DFT results

r2SCAN+rVV10//rev-vdW-DF2 predicts that Ru(CH2CHCHCH2)(CO)3(a) → Ru(CH2CHCHCH)(CO)3(a) + H(a) on the Ru(0001) surface with a preadsorbed hydrogen density of 10.1 atoms/nm² (1.59 nm² of surface per periodic cell) (remark: the same calculation in rev-vdW-DF2 missed its lab check on clean surfaces' barriers; a ligand is bound by another atom than usual; the search may have missed a lower arrangement of the layer) has an Ea from the adsorbed reactant of 0.62 eV.

rev-vdW-DF2 predicts that Al(C2H5)2* dissociating to Al(C2H5)* + C2H5* on Al/Cu-terminated θ-CuAl2 (101) (remark: this method missed its lab check) has an Ea from the adsorbed reactant of 0.40 eV.

optB88-vdW//rev-vdW-DF2 gives bond scission in SiH2Cl2* yielding SiHCl2* + H* on Si-terminated NiSi2(111) after adsorption of an additional 15.6 Si atoms nm⁻² (1.15 nm² of surface per periodic cell) (remark: the same calculation in rev-vdW-DF2 missed its lab check on clean surfaces' barriers) an Ea from the adsorbed reactant of 0.78 eV, an energy of the activated complex relative to the reactant in the gas phase of 0.38 eV and a change in transition-state energy from the clean surface, with both energies relative to the gas of 0.28 eV.

rev-vdW-DF2 gives the elementary step Al(CH3)Cl2* → AlCl2* + CH3* over Al/Cu-terminated η2-CuAl(001) with lattice axes ordered b < c < a (remark: this method missed its lab check) an Ea from the adsorbed reactant of 0.66 eV and an energy of the activated complex relative to the reactant in the gas phase of -1.40 eV.

RPBE//rev-vdW-DF2 gives the reaction Rh(hfac)(CO)2* → Rh(hfac)(CO)* + CO* on Rh(211) precovered with 1.1 hfac per nm² (1.78 nm² cell, hfac: hexafluoroacetylacetonate) (remark: the reactant is unbound in this method, so this means little) an Ea from the adsorbed reactant of 0.10 eV.

r2SCAN+rVV10//rev-vdW-DF2 gives the elementary step CH3O* → HCHO* + H* at the Hf/N-terminated (100) surface of HfN (remark: the same calculation in rev-vdW-DF2 missed its lab check) an Ea from the adsorbed reactant of 1.44 eV.

rev-vdW-DF2 predicts that the reaction SiH3CH3* → CH3* + SiH3* on Ni-terminated δ-Ni2Si(100) (axes b < a < c) precovered with 2.9 PF3 per nm² (1.05 nm² cell) (remark: this method missed its lab check on clean surfaces' barriers; it may split as it lands; the barrier may be too high, as the path starts above the reactants' lowest state; the layer rearranges into a higher form than its reference, and a lower one may exist) has an Ea from the adsorbed reactant of 1.26 eV.

rev-vdW-DF2 predicts that the reaction Si2H6* → SiH3SiH2* + H* on Si-terminated tetragonal WSi2(112) precovered with 8.0 Cl per nm² (1.24 nm² cell) (remark: this method missed its lab check on clean surfaces' barriers; the surface itself rearranges; the layer has a lower arrangement that the search missed; the saddle has no imaginary mode on a rigid slab; may include a further rebuilding of the surface) has an Ea from the adsorbed reactant of 0.54 eV.

r2SCAN+rVV10//rev-vdW-DF2 gives the reaction SiCl2CH3* → SiClCH3* + Cl* on Si/Ti-terminated C54-TiSi2(131) (axes a < b < c) (remark: the same calculation in rev-vdW-DF2 missed its lab check) an Ea from the adsorbed reactant of 0.09 eV.

rev-vdW-DF2 gives the reaction Al(CH3)2(Cp)* → Al(CH3)(Cp)* + CH3* on Al-terminated RuAl(100) (remark: this method missed its lab check; an adsorbate's ring lies on the surface, and has nearly left its metal) an Ea from the adsorbed reactant of 0.76 eV.

rev-vdW-DF2 gives the SiH2Cl2* → SiHCl2* + H* step on Si-terminated CoSi2(111) at a 1,4-diisopropyl-1,4-diazabutadiene (iPr-dad) precoverage of 0.7 nm⁻² (1.49 nm² cell, iPr-dad: 1,4-diisopropyl-1,4-diazabutadiene) (remark: this method missed its lab check on clean surfaces' barriers; the saddle is mainly another motion than the bond's breaking) an Ea from the adsorbed reactant of 0.36 eV, an activation barrier for the back reaction starting from separately adsorbed products of 1.53 eV and an energy of the activated complex relative to the reactant in the gas phase of -0.08 eV.

r2SCAN+rVV10//rev-vdW-DF2 predicts that the elementary step SiI3OCH3* → SiI2OCH3* + I* on the Si-terminated ZrSi2(021) surface, axes c < a < b (remark: the same calculation in rev-vdW-DF2 missed its lab check) has an Ea from the adsorbed reactant of 0.15 eV and an energy of the activated complex relative to the reactant in the gas phase of -0.66 eV.

r2SCAN+rVV10//rev-vdW-DF2 gives the reaction MoH2(EtCp)2* → MoH2(cyclo[C(CH2CH2)CHCHCHCH])(EtCp)* + H* on Mo(110) precovered with 1.7 (EtCp) per nm² (1.75 nm² of surface per periodic cell) (remark: the same calculation in rev-vdW-DF2 missed its lab check on clean surfaces' barriers; an adsorbate's ring lies on the surface, and has nearly left its metal) an Ea from the adsorbed reactant of 1.15 eV.

RPBE//rev-vdW-DF2 predicts that the reaction Al(N(CH3)2)2(acac)* → Al(N(CH3)2)2* + acac* on Al-terminated Ni2Al3(10-11) (acac: acetylacetonate) (remark: the saddle has no imaginary mode on a rigid slab) has an Ea from the adsorbed reactant of 0.95 eV and an energy of the activated complex relative to the reactant in the gas phase of -0.26 eV.

optB88-vdW//rev-vdW-DF2 predicts that the reaction Al(CH3)F2* → Al(CH3)F* + F* on Al-terminated NiAl(100) (remark: the same calculation in rev-vdW-DF2 missed its lab check) has an Ea from the adsorbed reactant of 0.40 eV and an energy of the activated complex relative to the reactant in the gas phase of -2.19 eV.

r2SCAN+rVV10//rev-vdW-DF2 gives the decomposition of Co(CH2CHCH2)(CO)3* to Co(CH2CHCH2)(CO)2* + CO* on I-covered Co/Si-terminated CoSi(100) at 5.1 I/nm² (1.56 nm² of surface per periodic cell) (remark: the same calculation in rev-vdW-DF2 missed its lab check on clean surfaces' barriers; the slab's lower magnetic state isn't used) an Ea from the adsorbed reactant of 1.77 eV and an energy of the activated complex relative to the reactant in the gas phase of 1.32 eV.